Calculated properties

When Ag2GaSbS4 [Pmn21] (at 300 K) is calculated with r²SCAN, the phononic part of the thermal conductivity for heat flow along the crystallographic a axis is 1.1 W/m-K, the b-axis lattice thermal conductivity is 0.64 W/m-K and the κ_lat (c axis) is 0.99 W/m-K.
We ran r2SCAN+U on Ni3PtO8B2 [C2/m] (absolute temperature 300 K) and found that its phononic part of the thermal conductivity for heat flow along the crystallographic a axis is 13 W/m-K, its b-axis lattice thermal conductivity is 34 W/m-K and its κ_lat (c axis) is 22 W/m-K.
We ran r²SCAN on Sc2SeS2 [Immm] (absolute temperature 300 K) and found that its phonon thermal conductivity is 10 W/m-K, its κ_lat without phonon-isotope scattering is 10 W/m-K, its lattice thermal conductivity at a grain size of 100 nm is 5.8 W/m-K, its phonon thermal diffusivity Dph is 6.1 mm²/s, its isochoric heat capacity per unit volume is 1.66 MJ/(m³ K) and its anharmonic linewidth/frequency (heat-capacity-weighted, %) is 1.4.
We ran r²SCAN on NaNdS2 [R-3m] (at 300 K) and found that its phononic part of the thermal conductivity for heat flow along the crystallographic a axis is 4.1 W/m-K, its b-axis lattice thermal conductivity is 4.1 W/m-K and its κ_lat (c axis) is 1.8 W/m-K.
When RhEuSr3O6 [R-3c] (absolute temperature 600 K) is calculated with r²SCAN, the phonon thermal conductivity is 2.3 W/m-K, the κ_lat without phonon-isotope scattering is 2.3 W/m-K, the lattice thermal conductivity at a grain size of 100 nm is 2.0 W/m-K, the phonon thermal diffusivity Dph is 0.85 mm²/s, the isochoric heat capacity per unit volume is 2.74 MJ/(m³ K) and the anharmonic linewidth/frequency (heat-capacity-weighted, %) is 4.3.
When Zn2Ba2As2O [C2/m] (absolute temperature 300 K) is calculated with r²SCAN, the phonon thermal conductivity is 2.4 W/m-K, the κ_lat without phonon-isotope scattering is 2.4 W/m-K, the lattice thermal conductivity at a grain size of 100 nm is 1.8 W/m-K, the phonon thermal diffusivity Dph is 1.4 mm²/s, the isochoric heat capacity per unit volume is 1.73 MJ/(m³ K) and the anharmonic linewidth/frequency (heat-capacity-weighted, %) is 2.7.
We ran r2SCAN+U on NiCu2SiO5 [C2/m] (absolute temperature 600 K) and found that its phonon thermal conductivity is 2.6 W/m-K, its κ_lat without phonon-isotope scattering is 2.6 W/m-K, its lattice thermal conductivity at a grain size of 100 nm is 2.1 W/m-K, its phonon thermal diffusivity Dph is 0.77 mm²/s, its isochoric heat capacity per unit volume is 3.34 MJ/(m³ K) and its anharmonic linewidth/frequency (heat-capacity-weighted, %) is 5.9.
We ran r²SCAN on RuLuCa2O6 [P21/c] (absolute temperature 300 K) and found that its phonon thermal conductivity is 4.0 W/m-K, its κ_lat without phonon-isotope scattering is 4.0 W/m-K, its lattice thermal conductivity at a grain size of 100 nm is 2.8 W/m-K, its phonon thermal diffusivity Dph is 1.5 mm²/s, its isochoric heat capacity per unit volume is 2.66 MJ/(m³ K) and its anharmonic linewidth/frequency (heat-capacity-weighted, %) is 2.2.
When MgGaF5 [P212121] (at 600 K) is calculated with r²SCAN, the phonon thermal conductivity is 2.3 W/m-K, the κ_lat without phonon-isotope scattering is 2.3 W/m-K, the lattice thermal conductivity at a grain size of 100 nm is 2.1 W/m-K, the phonon thermal diffusivity Dph is 0.66 mm²/s, the isochoric heat capacity per unit volume is 3.49 MJ/(m³ K) and the anharmonic linewidth/frequency (heat-capacity-weighted, %) is 6.7.
We ran r2SCAN+U on Cr3YBa2O7 [Pmmm] (absolute temperature 600 K) and found that its phononic part of the thermal conductivity for heat flow along the crystallographic a axis is 3.0 W/m-K, its b-axis lattice thermal conductivity is 3.5 W/m-K and its κ_lat (c axis) is 2.6 W/m-K.
When MnSrSi2O6 [C2/c] (absolute temperature 600 K) is calculated with r2SCAN+U, the phononic part of the thermal conductivity for heat flow along the crystallographic a axis is 2.2 W/m-K, the b-axis lattice thermal conductivity is 1.9 W/m-K and the κ_lat (c axis) is 3.5 W/m-K.
When Li12Na3RbSi4O16 [I4/m] (absolute temperature 600 K) is calculated with r²SCAN, the phononic part of the thermal conductivity for heat flow along the crystallographic a axis is 1.6 W/m-K, the b-axis lattice thermal conductivity is 1.6 W/m-K and the κ_lat (c axis) is 2.0 W/m-K.
When ordered Mg0.75Zn0.25O [Cmmm] (absolute temperature 600 K) is calculated with r²SCAN, the phonon thermal conductivity is 8.8 W/m-K, the κ_lat without phonon-isotope scattering is 8.9 W/m-K, the lattice thermal conductivity at a grain size of 100 nm is 6.2 W/m-K, the phonon thermal diffusivity Dph is 2.1 mm²/s, the isochoric heat capacity per unit volume is 4.10 MJ/(m³ K) and the anharmonic linewidth/frequency (heat-capacity-weighted, %) is 3.7.
When Bi2Ba2O7 [Imma] (absolute temperature 300 K) is calculated with r²SCAN, the phonon thermal conductivity is 2.9 W/m-K, the κ_lat without phonon-isotope scattering is 2.9 W/m-K, the lattice thermal conductivity at a grain size of 100 nm is 2.0 W/m-K, the phonon thermal diffusivity Dph is 1.4 mm²/s, the isochoric heat capacity per unit volume is 2.12 MJ/(m³ K) and the anharmonic linewidth/frequency (heat-capacity-weighted, %) is 3.3.
We ran r2SCAN+rVV10 on Ca5SrTe6 [C2/m] (absolute temperature 600 K) and found that its phononic part of the thermal conductivity for heat flow along the crystallographic a axis is 3.4 W/m-K, its b-axis lattice thermal conductivity is 3.2 W/m-K and its κ_lat (c axis) is 3.4 W/m-K.
When Eu4OCl6 [P63mc] (absolute temperature 300 K) is calculated with r2SCAN+rVV10, the phononic part of the thermal conductivity for heat flow along the crystallographic a axis is 0.89 W/m-K, the b-axis lattice thermal conductivity is 0.89 W/m-K and the κ_lat (c axis) is 0.91 W/m-K.
When MoWTeSeS2 [P3m1] (absolute temperature 300 K) is calculated with r2SCAN+rVV10 (remark: metallic, and in good metals electrons carry most of the heat; the lattice part leaves out scattering by electrons, so may be too high), the phononic part of the thermal conductivity for heat flow along the crystallographic a axis is 64 W/m-K, the b-axis lattice thermal conductivity is 64 W/m-K and the κ_lat (c axis) is 0.74 W/m-K.
We ran r2SCAN+U on NiB4O7 [Cmcm] (at 300 K) and found that its phononic part of the thermal conductivity for heat flow along the crystallographic a axis is 33 W/m-K, its b-axis lattice thermal conductivity is 37 W/m-K and its κ_lat (c axis) is 38 W/m-K.
We ran r²SCAN on Tb2OS2 [P21/c] (absolute temperature 600 K) and found that its phonon thermal conductivity is 1.9 W/m-K, its κ_lat without phonon-isotope scattering is 1.9 W/m-K, its lattice thermal conductivity at a grain size of 100 nm is 1.5 W/m-K, its phonon thermal diffusivity Dph is 0.94 mm²/s, its isochoric heat capacity per unit volume is 2.06 MJ/(m³ K) and its anharmonic linewidth/frequency (heat-capacity-weighted, %) is 3.4.
When CdRbPO4 [P21/m] (absolute temperature 300 K) is calculated with r²SCAN, the phonon thermal conductivity is 1.2 W/m-K, the κ_lat without phonon-isotope scattering is 1.2 W/m-K, the lattice thermal conductivity at a grain size of 100 nm is 1.1 W/m-K, the phonon thermal diffusivity Dph is 0.62 mm²/s, the isochoric heat capacity per unit volume is 1.94 MJ/(m³ K) and the anharmonic linewidth/frequency (heat-capacity-weighted, %) is 6.8.
We ran r²SCAN on PdLi2P2O7 [Imma] (absolute temperature 600 K) and found that its phononic part of the thermal conductivity for heat flow along the crystallographic a axis is 2.1 W/m-K, its b-axis lattice thermal conductivity is 3.3 W/m-K and its κ_lat (c axis) is 1.7 W/m-K.
We ran r²SCAN on chalcopyrite magnesium germanium phosphide (absolute temperature 300 K) and found that its phononic part of the thermal conductivity for heat flow along the crystallographic a axis is 22 W/m-K, its b-axis lattice thermal conductivity is 22 W/m-K and its κ_lat (c axis) is 26 W/m-K.
We ran r²SCAN on AgAlCr4S8 [F-43m] (at 300 K) and found that its phonon thermal conductivity is 7.8 W/m-K, its κ_lat without phonon-isotope scattering is 7.9 W/m-K, its lattice thermal conductivity at a grain size of 100 nm is 3.6 W/m-K, its phonon thermal diffusivity Dph is 4.0 mm²/s, its isochoric heat capacity per unit volume is 1.97 MJ/(m³ K) and its anharmonic linewidth/frequency (heat-capacity-weighted, %) is 0.68.
We ran r²SCAN on Y7GdO12 [I212121] (absolute temperature 600 K) and found that its phonon thermal conductivity is 5.2 W/m-K, its κ_lat without phonon-isotope scattering is 5.3 W/m-K, its lattice thermal conductivity at a grain size of 100 nm is 3.4 W/m-K, its phonon thermal diffusivity Dph is 2.0 mm²/s, its isochoric heat capacity per unit volume is 2.60 MJ/(m³ K) and its anharmonic linewidth/frequency (heat-capacity-weighted, %) is 3.0.